Formula & Symmetry & System & Method & Remark & Result \\
\hline
monoclinic Ga2O3 & - & cobalt on the gallium site, lowest formation energy configuration for each q & HSE & the spin is unsure; not checked against measurements & transition level above valence band (0/-1) 2.48 eV; pressure coefficient of the transition level's height above the valence band (0/-1) 51 meV/GPa; pressure coefficient of the transition level's depth below the conduction band (0/-1) -5 meV/GPa \\
wurtzite InN & P63mc & C on In's site & r²SCAN with HSE06 band edges + a hydrogenic model with r²SCAN's band mass & an unsure finite-size correction; this method missed its lab check & transition level above valence band (+1/0) 0.67 eV; transition level below conduction band (+1/0) 0.01 eV \\
monoclinic HfO2 & P21/c & F on O's site next to N on O's site, in its lowest form at each charge & DD-r²SCAN & the pair may not be bound; its two charges lie on unlike sites or axes; not checked against measurements & transition level above valence band (+3/0) 1.90 eV; pressure coefficient of the transition level's height above the valence band (+3/0) -1 meV/GPa; pressure coefficient of the transition level's depth below the conduction band (+3/0) 9 meV/GPa \\
free-standing 1T-SnS2 monolayer with S at the Sn site & - & - & dielectric-dependent range-separated hybrid r²SCAN & one charge is never the lowest in HSE06 (negative U); such values missed their lab check & transition level above valence band (+2/+1) 1.12 eV; transition level below conduction band (+2/+1) 2.46 eV; transition level relative to the vacuum level (+2/+1) -6.90 eV; transition level above valence band (+1/0) 0.93 eV; transition level below conduction band (+1/0) 2.65 eV; transition level relative to the vacuum level (+1/0) -7.09 eV \\
sapphire (Al2O3) & - & silver on the aluminum site, lowest formation energy configuration for each q & HSE & not checked against measurements & transition level above valence band (0/-1) 2.91 eV; pressure coefficient of the transition level's height above the valence band (0/-1) 16 meV/GPa; pressure coefficient of the transition level's depth below the conduction band (0/-1) 35 meV/GPa \\
baddeleyite (ZrO2) & - & tin on the zirconium site, lowest formation energy configuration for each q & HSEsol & not checked against measurements & transition level above valence band (+1/0) 0.20 eV; pressure coefficient of the transition level's height above the valence band (+1/0) -2 meV/GPa; pressure coefficient of the transition level's depth below the conduction band (+1/0) 8 meV/GPa \\
an extra In atom in amorphous SiOₓ with x = 1.5 & - & mean over cells' lowest sites & DD-PBE0 on r²SCAN geometries & not checked against measurements; the glass is a bond-switching model & transition level above valence band (+1/0) 3.65 eV \\
2% biaxially compressed free-standing ML 2H-WS2 containing one S_W defect & - & - & r²SCAN+rVV10 & an unsure charge correction; such values missed their lab check & transition level above valence band (-1/-2) 2.55 eV; transition level below conduction band (-1/-2) -0.44 eV; transition level relative to the vacuum level (-1/-2) -3.32 eV \\